Simulation summary

Br|Si3|H with 12.5×10¹² electrons per cm² was studied in our DFT code (LDA, charged gate), where its electric-field-induced change in E_g equals 33 meV, its gate electrode voltage equals 0.637 V and its CET equals 1.44 nm.

Cl|Si2Ge2|CN at +1% strain with 6×10¹² electrons per cm² was studied in VASP (PBE, rigid bands), where its electric-field-induced change in E_g equals -131 meV.

Within Quantum ESPRESSO (PBE, charged gate), H|Si1Ge1Si1|H at +0.5% strain with 4×10¹² holes per cm² is found to have an electric-field-induced change in E_g of -16 meV, a gate electrode voltage of -0.150 V and a CET of 1.89 nm.

Within Quantum ESPRESSO (PBE, charged gate), CN|Ge2|F with 15×10¹² electrons per cm² is found to have an electric-field-induced change in E_g of -26 meV.

Within our DFT code (LDA, rigid bands), H|Ge1Si1|H at −0.5% strain with 6×10¹² holes per cm² is found to have an electric-field-induced change in E_g of 12 meV.

Within r2SCAN, H|Ge5Si1|Cl at −1% strain with 5×10¹² holes per cm² is found to have an electric-field-induced change in E_g of -1 meV, a gate electrode voltage of -0.0869 V and a CET of 1.90 nm.

H|Si3|F at +1.2% strain with 15×10¹² electrons per cm² was studied in our DFT code (LDA, rigid bands), where its electric-field-induced change in E_g equals -50 meV.

CH3|Si2|H with 11.5×10¹² electrons per cm² was studied in VASP (PBE, rigid bands), where its electric-field-induced change in E_g equals -1 meV, its gate electrode voltage equals 2.81 V and its CET equals 1.67 nm.

Within VASP (PBE, rigid bands), the Br/Si₃/H slab under 3% tensile strain at a hole density of 2.4×10¹³ cm⁻² is found to have an electric-field-induced change in E_g of 38 meV and a CET of 1.47 nm.

H|Si1Ge2Si1|CH3 at +1.9% strain with 21×10¹² electrons per cm² was studied in r2SCAN, where its electric-field-induced change in E_g equals -19 meV, its gate electrode voltage equals 2.63 V and its CET equals 1.73 nm.

Br|Si2|Cl at −0.7% strain with 8.5×10¹² electrons per cm² was studied in our DFT code (LDA, rigid bands), where its electric-field-induced change in E_g equals 3 meV, its gate electrode voltage equals 0.601 V and its CET equals 1.45 nm.

H|Ge2Si1|H at −0.5% strain with 6×10¹² electrons per cm² was studied in our DFT code (LDA, charged gate), where its electric-field-induced change in E_g equals 23 meV, its gate electrode voltage equals 1.27 V and its CET equals 1.89 nm.

Within VASP (PBE, rigid bands), H|Ge1Si1|CCH at −2.5% strain with 20×10¹² holes per cm² is found to have an electric-field-induced change in E_g of 56 meV.

H|Si2|Cl at +2.1% strain with 25×10¹² holes per cm² was studied in VASP (PBE, rigid bands), where its electric-field-induced change in E_g equals -33 meV.

Within VASP (PBE, rigid bands), the F/Si₃/H slab under 1% compressive strain at an electron density of 1.5×10¹³ cm⁻² is found to have an electric-field-induced change in E_g of 31 meV and a CET of 1.83 nm.

H|Ge2|Br at +0.18% strain with 20.4×10¹² electrons per cm² was studied in VASP (PBE, rigid bands), where its electric-field-induced change in E_g equals -64 meV, its gate electrode voltage equals 2.72 V and its CET equals 1.88 nm.